DFT results

Hf3Zr2C2N3 (R3m), Ta substituting for Zr (next to 6 N), 16.7% Ta; PBEsol; density of electronic states g(E) within roughly 0.4 eV on either side of the Fermi level 0.246 states/eV per atom
Co7ReFe8 (Cmmm), middle pair; PBEsol; density of electronic states g(E) within roughly 0.4 eV on either side of the Fermi level 1.074 states/eV per atom; spin polarisation of the electronic states near the Fermi level -44.04 %; net magnetic moment of the simulation cell (spin only) 64.97 μ_B; maximum spin magnetic moment on a single atom 2.770 μ_B
Nb2V3Ru3 (Cmmm); MS-PBEl; density of electronic states g(E) within roughly 0.4 eV on either side of the Fermi level 0.907 states/eV per atom
La2CuPd5Al (Cm); PBEsol; density of electronic states g(E) within roughly 0.4 eV on either side of the Fermi level 0.439 states/eV per atom